V(NH₃)(OH)(H₂O)₄²⁺ (aq), geometry: octahedral, multiplicity: 3 / ωB97M-V/SMD//B3LYP-D4 with no outer waters / Wiberg bond order from V to ammonia: 0.41 / Wiberg bond order from V to hydroxide: 0.92 / lowest Wiberg bond order from V to water: 0.26 / highest Wiberg bond order from V to water: 0.31